Task: estimate the DD-PBE0 on HSE06 geometries result for a vacancy of P in zinc-blende GaP [F-43m] (charge 0, spin 1/2, about Cs symmetry, nucleus: P with 4 Ga at 2.35 to 2.39 Å, 4.54 Å from the atom with the most spin, mean of 2 alike) (remark: this charge is never the stable one).
Answer: spin density integrated over the atom's Voronoi cell 0.026 electrons

Task: estimate the DFT-r2SCAN result for Pb on Zr's site in monoclinic ZrO2 [P21/c] (charge -2) (remark: such values missed their lab check).
Answer: initial-state O 1s ΔBE referenced to the defect-free host (1 atom, distance to defect center 2.3 Å, algebraic minimum over 2 nonequivalent sites at that distance) -0.70 eV, O 1s BE(defective) − BE(pristine), initial state only, single atom, higher-valued of 2 kinds of site at 2.3 Å from the defect centre -0.57 eV, average change in oxygen 1s binding energy from its perfect-crystal value for 2 atoms 2.4 Å from the defect center (initial-state approximation) -0.59 eV, initial-state O 1s ΔBE referenced to the defect-free host (1 atom, distance to defect center 2.5 Å, algebraic minimum over 2 nonequivalent sites at that distance) -0.72 eV, O 1s BE(defective) − BE(pristine), initial state only, single atom, higher-valued of 2 kinds of site at 2.5 Å from the defect centre -0.52 eV and O 1s binding energy shift relative to defect-free bulk in the initial-state approximation (single atom 2.6 Å from the defect centre) -0.73 eV